{"formula": "pristine (-111) facet of m-HfO2", "case": "surface Hf atom (bonded to 6 O, and to N of the adsorbate; 1.1 Å below the adsorbate-free surface's top heavy atom) beside intact adsorbed HNMe2, coverage 0.76 per nm²", "xc": "r2SCAN on r2SCAN+rVV10 geometries", "Q_Bader of Hf (ground state) [e]": 2.64, "final-state partial charge on Hf from Bader analysis, including the charge of the core hole [e]": 2.76}
{"formula": "β-Si3N4(0001) termination carrying 6.0 NH2 + 6.0 NH per nm²", "case": "Hf atom (in Cl5H5HfN3Si2; bonded to 3 N, and to 4 N of the surface) of the adsorbed product of the step Hf-N-H* + Si2Cl6 → Hf-N-Si(SiCl3)Cl2* + HCl (earlier: HfCl4 binds at N-H and loses Cl as HCl, then NH3 replaces the grafted group's Cl with NH2, releasing HCl (three times); SiCl3 = trichlorosilyl), coverage 0.67 per nm²", "xc": "r2SCAN on r2SCAN+rVV10 geometries", "remark": "the product may have lower forms", "Q_Bader of Hf (ground state) [e]": 2.49, "final-state partial charge on Hf from Bader analysis, including the charge of the core hole [e]": 2.52, "screening electrons gained by the adsorbate with the core hole (Bader count, which overstates charge transfer)": 0.49}